Calculated properties

## NH2* on Ir(111) at an EtCp precoverage of 1.9 nm⁻², supercell area of 1.61 nm²
rev-vdW-DF2 results
total net Bader charge summed over the adsorbate atoms: -0.25 e
ΔΦ_ads: -0.18 eV
highest adsorbate normal-mode frequency (harmonic approximation): 3439 1/cm

## F on O's site in amorphous In-Ga-Zn oxide (In:Ga:Zn = 4:2:3), at an O site originally bonded to In at 2.07 Å, In at 2.10 Å, In at 2.17 Å
HSE06 results
remark: a learned potential made the glass; not checked against measurements; one site in one model
incorporation energy of ½F2 into the O vacancy (initial charge 0, final charge +1, Fermi energy at the CBM, negative if exothermic): -4.24 eV
incorporation energy of ½F2 into the O vacancy (initial charge +2, final charge +1, Fermi energy at the CBM, negative if exothermic): -4.07 eV